First-principles data

- Ni₂BeAl (Fm3̄m, No. 225): r2SCAN total magnetic moment per atom 0.00 μB per atom
- EuMg₂FeH₈ (P3̄m1, No. 164): r2SCAN V/N 9.1 A^3/atom
- WMn₄B₅ (I4₁/a, No. 88): r2SCAN mass per unit volume 8.48 g/cm^3, energy relative to competing phases 52 meV/atom, cohesive energy (E_coh) 5.59 eV/atom, D(EF) 0.36 per eV per atom
- Ba₂SrMoO₆ (R3, No. 146): HSE06 calculated band gap 3.99 eV